Task: estimate the PBEsol result for tetragonal UFe5Si3 (P4/mmm, no. 123) (remark: doubtful).
Answer: elastic constant C13 144.7 GPa, elastic constant C33 340.3 GPa, elastic constant C44 140.1 GPa, largest spin moment on one atom 2.301 μB, Poisson's ratio (Hill average) 0.249 and longitudinal speed of sound in a polycrystal 6.451 km/s

Q: What does BEEF-vdW give for tetragonal LaPt2Ni (P4/mmm, no. 123)?
A: The elastic constant C13 is 97.27 GPa, the elastic constant C33 is 184.7 GPa, the elastic constant C44 is 49.23 GPa, the Poisson's ratio (Hill average) is 0.329, the longitudinal speed of sound in a polycrystal is 3.668 km/s and the transverse speed of sound in a polycrystal is 1.851 km/s.